Calculated properties

Within r2SCAN+rVV10 on rescaled r2SCAN geometries, migration of the F interstitial in B2 Hf1 (P6/mmm) (remark: not checked against measurements) is found to have a classical energy barrier to three-dimensional migration (no ZPE) of 2.16 eV and an Em for 3D diffusion (incl. r2SCAN ZPE) of 2.13 eV.
Migration of the He interstitial in N1 Ti2 (P4₂/mnm) was studied in r2SCAN (remark: not checked against measurements; in at least one functional the barrier is too small to resolve), where its classical energy barrier to three-dimensional migration (no ZPE) equals 0.51 eV and its ZPE-corrected migration barrier for 3D diffusion equals 0.55 eV.
Within r2SCAN+rVV10 on rescaled r2SCAN geometries, migration of the Ar interstitial in C1 Ta1 (Fm3̄m) (at the energy minimum Ar displaces one C atom and sits on its lattice site) (remark: not checked against measurements; the small cell strains the interstitial, raising its energy; the small cell strains the saddle, raising its energy; a lower path may have been missed) is found to have a classical energy barrier to three-dimensional migration (no ZPE) of 3.49 eV and an Em for 3D diffusion (incl. r2SCAN ZPE) of 3.50 eV.
Within r2SCAN+rVV10 on rescaled r2SCAN geometries, migration of the P interstitial in Si1 Ti1 (Pnma) (remark: not checked against measurements) is found to have a classical energy barrier to three-dimensional migration (no ZPE) of 2.25 eV and an Em for 3D diffusion (incl. r2SCAN ZPE) of 2.24 eV.
Within PBEsol on rescaled r2SCAN geometries, migration of the B interstitial in C1 N1 Ti2 (I4₁/amd) (remark: not checked against measurements) is found to have a classical energy barrier to three-dimensional migration (no ZPE) of 1.40 eV and an Em for 3D diffusion (incl. r2SCAN ZPE) of 1.38 eV.
C migration by the interstitial mechanism in Ta2N (P-31m) (at rest C takes a site of N and pushes that atom out) was studied in r2SCAN+rVV10 on rescaled r2SCAN geometries (remark: not checked against measurements; the lowest interstitial has a host atom off its site, which may take a high barrier to reach; in the undisturbed crystal it would dissolve less, bind to vacancies more strongly and perhaps move faster; reaching this path from the most stable site may cost more), where its classical energy barrier to three-dimensional migration (no ZPE) equals 3.81 eV and its Em for 3D diffusion (incl. r2SCAN ZPE) equals 3.77 eV.
Migration of the B interstitial in Al2 Au1 (Fm3̄m) (at the energy minimum B displaces one Au atom and sits on its lattice site) was studied in PBEsol on rescaled r2SCAN geometries (remark: not checked against measurements; the lowest interstitial has a host atom off its site, which may take a high barrier to reach; the barrier differs much at the rougher settings that chose the path), where its classical energy barrier to three-dimensional migration (no ZPE) equals 0.59 eV and its Em for 3D diffusion (incl. r2SCAN ZPE) equals 0.60 eV.
Migration of the P interstitial in Ni3 Si1 (Pm3̄m) (P kicks out Ni and takes its lattice site en route) was studied in r2SCAN+rVV10 on rescaled r2SCAN geometries (remark: not checked against measurements; the small cell strains the interstitial, raising its energy; the small cell strains the saddle, raising its energy; one hop wasn't confirmed by a DFT saddle, so a barrier may be higher), where its classical energy barrier to three-dimensional migration (no ZPE) equals 0.56 eV and its Em for 3D diffusion (incl. r2SCAN ZPE) equals 0.54 eV.
N migration by the interstitial mechanism in TiC (Fm-3m) (at rest N takes a site of C and pushes that atom out) was studied in r2SCAN (remark: not checked against measurements; the lowest interstitial has a host atom off its site, which may take a high barrier to reach; in the undisturbed crystal it would dissolve less, bind to vacancies much more strongly and perhaps move faster), where its classical energy barrier to three-dimensional migration (no ZPE) equals 3.04 eV and its ZPE-corrected migration barrier for 3D diffusion equals 3.02 eV.
Within PBEsol on rescaled r2SCAN geometries, migration of the Ar interstitial in Ir1 Si1 (Pnma) (Ar kicks out Si and takes its lattice site en route) (remark: not checked against measurements; the small cell strains the interstitial, raising its energy; the small cell strains the saddle, raising its energy; a lower path may have been missed) is found to have a classical energy barrier to three-dimensional migration (no ZPE) of 3.02 eV and an Em for 3D diffusion (incl. r2SCAN ZPE) of 3.01 eV.
Within PBEsol on rescaled r2SCAN geometries, Cl migration by the interstitial mechanism in Ag (Fm-3m) (remark: not checked against measurements) is found to have a classical energy barrier to three-dimensional migration (no ZPE) of 0.28 eV and an Em for 3D diffusion (incl. r2SCAN ZPE) of 0.27 eV.
Within r2SCAN, He migration by the interstitial mechanism in NiSi2 (Fm-3m) (on the way He takes a site of Si and pushes that atom out) (remark: not checked against measurements; a lower path may have been missed) is found to have a classical energy barrier to three-dimensional migration (no ZPE) of 3.40 eV and a ZPE-corrected migration barrier for 3D diffusion of 3.36 eV.
Migration of the F interstitial in N5 Ta4 (I4/m) (F kicks out N and takes its lattice site en route) was studied in RPBE on rescaled r2SCAN geometries (remark: not checked against measurements; the barrier for three-dimensional diffusion is at rougher settings; one hop wasn't confirmed by a DFT saddle, so a barrier may be higher), where its classical energy barrier to three-dimensional migration (no ZPE) equals 3.38 eV and its Em for 3D diffusion (incl. r2SCAN ZPE) equals 3.37 eV.
Within r2SCAN, migration of the P interstitial in W (Pm3̄n) (remark: not checked against measurements) is found to have a classical energy barrier to three-dimensional migration (no ZPE) of 0.44 eV and a ZPE-corrected migration barrier for 3D diffusion of 0.41 eV.
B migration by the interstitial mechanism in MoP (P-6m2) was studied in r2SCAN+rVV10 on rescaled r2SCAN geometries (remark: not checked against measurements), where its classical energy barrier to three-dimensional migration (no ZPE) equals 1.71 eV and its Em for 3D diffusion (incl. r2SCAN ZPE) equals 1.72 eV.
F migration by the interstitial mechanism in RuO2 (P42/mnm) was studied in r2SCAN (remark: not checked against measurements; run without spin, though r2SCAN would give the crystal moments; an unconverged hop may be higher; a lower path may have been missed), where its classical energy barrier to three-dimensional migration (no ZPE) equals 0.78 eV and its ZPE-corrected migration barrier for 3D diffusion equals 0.77 eV.
Ar migration by the interstitial mechanism in ZrSi2 (Cmcm) (at rest Ar takes a site of Si and pushes that atom out) was studied in RPBE on rescaled r2SCAN geometries (remark: not checked against measurements; the small cell strains the saddle, raising its energy; reaching this path from the most stable site may cost more), where its classical energy barrier to three-dimensional migration (no ZPE) equals 3.57 eV and its Em for 3D diffusion (incl. r2SCAN ZPE) equals 3.56 eV.
Within r2SCAN, B migration by the interstitial mechanism in V2AlC (P63/mmc) (remark: not checked against measurements) is found to have a classical energy barrier to three-dimensional migration (no ZPE) of 2.74 eV and a ZPE-corrected migration barrier for 3D diffusion of 2.78 eV.
Within r2SCAN, migration of the Cl interstitial in Al1 C1 Ti2 (P6₃/mmc) (remark: not checked against measurements; a lower path may have been missed) is found to have a classical energy barrier to three-dimensional migration (no ZPE) of 5.04 eV and a ZPE-corrected migration barrier for 3D diffusion of 5.04 eV.
Migration of the N interstitial in Si2 V1 (P6₂22) was studied in r2SCAN (remark: not checked against measurements), where its classical energy barrier to three-dimensional migration (no ZPE) equals 1.04 eV and its ZPE-corrected migration barrier for 3D diffusion equals 1.00 eV.